Calculated properties

| formula | symmetry | system | functional | remark | result |
|---|---|---|---|---|---|
| beta-PbF2 (111) | - | ligand transfer F* + SiHCl(CH3)2 → Cl* + SiHF(CH3)2, which hands Cl to a top Pb atom (originally bonded to 7 F), cell area 1.35 nm² | HSE06-D3(BJ)//r2SCAN+rVV10 | r2SCAN+rVV10 missed its lab check on barriers | E(TS) − E(adsorbed state) 0.40 eV; transition state energy with respect to the separated reactants -0.14 eV |
| cubic Au | Fm-3m | N at a vacancy trap site, equilibrium vacancies, 1 bar N2, compound formation excluded | PBEsol on rescaled r2SCAN geometries | not checked against measurements | log10 of the nitrogen solubility (atoms per host atom) at 100 °C -57.4; log10 of the nitrogen solubility (atoms per host atom) at 400 °C -33.2; log10 of the nitrogen solubility (atoms per host atom) at 800 °C -22.0 |
| amorphous In-Ga oxide (In:Ga = 1:2) | - | 12 non-hydroxyl O atoms (those within 4 Å of the defect) at interstitial H (charge -1; as a hydroxyl; nearest metals Ga at 2.4 Å, In at 2.8 Å, Ga at 2.9 Å, Ga at 3.1 Å and Ga at 3.4 Å) | DFT-r2SCAN | not checked against measurements; a learned potential made the glass; metals trap two of the electrons, and in HSE06 such forms are almost never as stable as charge +1; without the cell's charged background, about 0.2 eV higher per unit of positive charge | mean O 1s binding energy shift in the initial-state approximation, relative to the same atoms without the defect 0.04 eV |
| heavily sulfur-doped InN (P63mc, 6.25% of the nitrogen replaced, 2.0×10²¹ dopant atoms/cm³) | - | neutral dopants arranged periodically, fixed undoped r2SCAN cell, without spin-orbit interaction | DFT-r2SCAN | not checked against measurements | penetration of the Fermi level into the rigid conduction band of the undoped host filled with as many electrons 2.065 eV; rigid-band density of states at the Fermi level of the undoped host at the same electron concentration 3e+21 per eV per cm³ |